According to SOGGA, LiKO (No. 216) (remark: doubtful: the cell is unstable against strain in DFT) has a c11 of 86.80 GPa, a c12 of 21.14 GPa and a c44 of -127.4 GPa.

At the r²SCAN-L level, InAuSc2 (No. 123) (at 1 GPa) shows a density of electronic states g(E) within roughly 0.2 eV on either side of the Fermi level of 0.759 states/eV per atom.

According to GGA-PBEsol, rubidium triiodoplumbate (No. 140) (cell parameters taken from CsPbI3) (remark: without LO-TO splitting) has an ω_max(Γ) of 112 cm⁻¹.

At the N12 level, GaScCu2Se4 (No. 121) shows a hole eff. mass (directional harmonic avg.) of 0.852 mₑ, a modulus of rigidity (Hill average) of 15.96 GPa, a Hill-averaged Young's modulus of 44.19 GPa, a c11 of 79.11 GPa and a c12 of 65.11 GPa.

At the GGA-PBEsol level, ZnNa3F6 (No. 12) shows a cell volume per atom of 12.8 Å3/atom.

At the GGA-PBEsol level, In3AlP3As (No. 6) shows a polycrystalline shear wave velocity of 2.688 km/s and a θD from elastic constants of 306.8 K.

According to GGA-PBEsol, WSi5C6 (No. 21) has a θD from elastic constants of 719.9 K.

At the HSE06 hybrid DFT level, ZnLiSO4F (No. 15) shows a cell volume per atom of 11.6 Å3/atom.